{"formula": "Ga₂Ir₆B", "sg": "Fm3̄m", "xc": "r2SCAN+rVV10", "heat of formation [eV per atom]": -0.17}
{"formula": "1T-NbSe₂", "sg": "P3̄m1", "xc": "r2SCAN+rVV10", "heat of formation [eV per atom]": -0.96}
{"formula": "rutile HfO₂", "xc": "r2SCANh", "heat of formation [eV per atom]": -3.79, "expt.": "HfO2 (phase not stated): formation enthalpy = -1140 kJ/mol, or -3.93 eV/atom (293 K)"}
{"formula": "MgNaKBr₂Cl₂", "sg": "Pnma", "xc": "r²SCAN", "heat of formation [eV per atom]": -1.97}